Compound & System & Method & Remark & Mean effective coordination number of Gd & Mean bond length of Gd [Å] & Mean Bader charge of Gd [e] & Shortest distance from Gd to Gd [Å] & Shortest distance from Gd to O vacancy [Å] & Mean change in the bond vectors far from the dopants [Å] \\
\hline
polar o-phase (Pca21) HfO₂ (100) film with 6 layers of metal ions and vacuum on both sides & polar axis c, 1×2 cell, bare, doped with 2 Gd for Hf and 1 O vacancy per 51 Å² cell, dopants in the outermost cation layer & r²SCAN+rVV10 & not checked against measurements; the doped film is only metastable & 4.55 & 2.226 & 2.09 & 4.14 & 2.08 & 0.01 \\